Sc2SnSiO7 (space group #8) was studied in GGA-PBEsol (remark: without LO-TO splitting), where its highest-frequency Γ mode without LO–TO splitting equals 1048 cm^-1.

Within HSE06+D3(BJ), N2S3O2 (space group #15) (8 GPa) is found to have a volume per atom of 13 Å³/atom.

calcium zinc oxide (CaZn7O8) (space group #156) (+0.75% (10-10) biaxial strain) was studied in r²SCAN, where its volume per atom equals 12 Å³/atom.

Within OFR2, iron gallium carbide (Fe2GaC) (space group #12) (remark: not the ground state) is found to have a magnetic moment of 0.6 Bohr magnetons per atom.

Within GGA-PBEsol, the Ru-Ir compound RuIr5 (space group #65) is found to have a density of electronic states g(E) within roughly 0.2 eV on either side of the Fermi level of 0.858 states/eV per atom.

strontium calcium silver phosphide (SrCaAgP) (space group #216) was studied in MACE-MPA-0 (machine-learned potential), where its lowest zone-centre optic mode frequency (negative when imaginary) equals 89.31 cm^-1.

calcium zirconium tin nitride (Ca2ZrSnN4) (space group #10) was studied in r²SCAN (remark: without LO-TO splitting), where its highest-frequency Γ mode without LO–TO splitting equals 623 cm^-1.

potassium thallium lead iodide (KTlPbI4) (space group #8) was studied in GGA-PBEsol (remark: doubtful), where its reciprocal of the direction-averaged inverse hole effective mass equals 0.613 m0.

the La-Co compound LaCo (space group #63) was studied in HSE, where its volume per atom equals 25 Å³/atom.

Within r²SCAN, the V-In compound V5In (space group #65) is found to have a length of lattice vector a of 4.459 Å, a cell length b of 12.49 Å, a unit-cell edge length c of 3.120 Å, a density of 7.062 g/cm3, an average nearest-neighbor distance of 2.508 Å and a mean In–neighbor distance (14 nearest neighbors) of 2.887 Å.

Within GGA-PBEsol, manganese cobalt germanide (Mn3Co4Ge) (space group #139) (+1.6% (100) biaxial strain) is found to have a magnetic moment of 1.6 Bohr magnetons per atom.

Within DD-r2SCANH, C3IN (space group #11) (using the C3BrN cell parameters) is found to have a calculated energy gap of 5.0 eV.

Within r²SCAN, ordered ZnS0.75Te0.25 (space group #121) is found to have a heat of formation of -0.8 eV/atom.

ordered Cd0.4Zn0.6 (space group #164) was studied in GGA-PBEsol (remark: without LO-TO splitting), where its highest-frequency Γ mode without LO–TO splitting equals 203 cm^-1.

CuBTe2 (space group I-42d) was studied in LDA, where its stiffness matrix element C13 equals 65.70 GPa, its stiffness matrix element C33 equals 126.1 GPa, its stiffness matrix element C44 equals 63.19 GPa, its isotropic Poisson ratio (VRH) equals 0.262, its longitudinal acoustic velocity (polycrystalline average) equals 4.774 km/s and its S-wave velocity of the polycrystalline material equals 2.709 km/s.

Within r²SCAN, the Y-V-Ga compound YV2Ga2 (space group #139) (remark: without LO-TO splitting) is found to have a highest-frequency Γ mode without LO–TO splitting of 276 cm^-1.